First-principles data

A Si atom (in SiH; bonded to H, and to 3 Pt of the surface; one of 2 alike) of reacted Si2H6 (split into 2 × SiH (on Pt) and 4 × H (on Pt)) on adsorbate-free Pt (111) facet (coverage 0.94 per nm²) was studied in RPBE ΔSCF on r²SCAN+rVV10 geometries (remark: its lab check passed, but had no case like this; other products may be lower), where its Si 2p3/2 core-level binding energy relative to EF (calibrated against one experimental peak) equals 99.72 eV.
Within PBEsol ΔSCF on r²SCAN+rVV10 geometries, a surface Si atom (bonded to H and 2 Si, and to F of the adsorbate; 0.1 Å above the adsorbate-free surface's top heavy atom) beside adsorbed atomic F on dimerized Si(100) (2×1) with a monolayer of H, one on each dimer atom (coverage 0.85 per nm²) (remark: its lab check passed, but had no case like this; a bond of the surface opens) is found to have a Si 2p3/2 BE (vs. E_vac of the adsorbate-free surface, one-point calibration to experiment) of 105.17 eV and a Si 2p3/2 core-level shift with respect to the substrate line of 1.18 eV.
A surface Si atom (bonded to O and 2 C, and to N of the adsorbate; 1.5 Å below the adsorbate-free surface's top heavy atom) beside reacted NH (turned into CH4N (with CH3 from the slab, on Si)) on silylated SiO2 (α-cristobalite, (101) face) with 2.4 –OSi(CH₃)₃ and 2.4 residual OH per nm² (coverage 0.61 per nm²) was studied in HSE06 ΔSCF on r²SCAN+rVV10 geometries (remark: its lab check passed, but had no case like this; one of several forms of this termination; other products may be lower), where its Si 2p3/2 BE (vs. E_vac of the adsorbate-free surface, one-point calibration to experiment) equals 106.29 eV and its Si 2p3/2 core-level shift with respect to the substrate line equals -1.58 eV.
Within r²SCAN ΔSCF on r²SCAN+rVV10 geometries, a Si atom (in a molecule with no bond to the surface; bonded to O and 3 C) of intact adsorbed SiMe3(OEt) on Ru(0001), with a quarter layer of O in hcp hollows (2×2) (coverage 0.99 per nm²) (remark: its lab check passed, but had no case like this; the hole is probably overscreened in this small cell) is found to have a Si 2p3/2 core-level binding energy relative to EF (calibrated against one experimental peak) of 100.91 eV.
A Si atom (in Cl5Si2; bonded to 3 Cl and Si) of the adsorbed product of the step O-H* + Si2Cl6 → O-Si(SiCl3)Cl2* + HCl (SiCl3 = trichlorosilyl) on hydroxylated (001) surface of monoclinic HfO2 with 7.6 bridging OH groups per nm² (coverage 0.95 per nm²) was studied in HSE06 ΔSCF on r²SCAN+rVV10 geometries (remark: its lab check passed, but had no case like this; the product may have lower forms), where its Si 2p3/2 BE (vs. E_vac of the adsorbate-free surface, one-point calibration to experiment) equals 107.23 eV.
Within HSE06 ΔSCF on r²SCAN+rVV10 geometries, a Si atom (in SiH2; bonded to 2 H, and to 2 O of the surface) of the adsorbed product of the step SiH3* → SiH2* + H* (earlier: SiH3(NiPr2) dissociates at its bond to NiPr2) on clean (101)-oriented anatase-type TiO2 surface (coverage 0.86 per nm²) (remark: its lab check passed, but had no case like this; the product may have lower forms) is found to have a Si 2p3/2 BE (vs. E_vac of the adsorbate-free surface, one-point calibration to experiment) of 107.11 eV.
A surface Si atom (bonded to 3 Ti, and to O of the adsorbate; 0.1 Å above the adsorbate-free surface's top heavy atom) beside reacted MoOCl4 (split into Cl2Mo (on Si and Ti), O (on Si and Ti) and 2 × Cl (on Ti)) on clean C54 TiSi2(001) surface (coverage 0.64 per nm²) was studied in PBEsol ΔSCF on r²SCAN+rVV10 geometries (remark: its lab check passed, but had no case like this; the thin slab distorts; the surface is metastable, as it has a lower form; other products may be lower), where its Si 2p3/2 core-level binding energy relative to EF (calibrated against one experimental peak) equals 100.01 eV and its Si 2p3/2 core-level shift with respect to the substrate line equals 0.85 eV.
Within r²SCAN ΔSCF on r²SCAN+rVV10 geometries, a surface Si atom (bonded to 3 Ge, and to F of the adsorbate; 2.7 Å below the adsorbate-free surface's top heavy atom) beside reacted ClF3 (split into Cl (on Si) and 3 × F (on Si)) on Si0.5Ge0.5(100) with OH and H coadsorbed at the Si and Ge sites, respectively, of every dimer, on alternate sides of the row (coverage 0.82 per nm²) (remark: one random arrangement of the alloy; other products may be lower) is found to have a Si 2p3/2 BE (vs. E_vac of the adsorbate-free surface, one-point calibration to experiment) of 104.72 eV, a Si 2p3/2 core-level shift with respect to the substrate line of 1.09 eV, a ΔBE_initial(Si 2p3/2) vs. substrate peak of 0.78 eV and a Si 2p3/2 core-level shift from the substrate line (final-state part only) of 0.31 eV.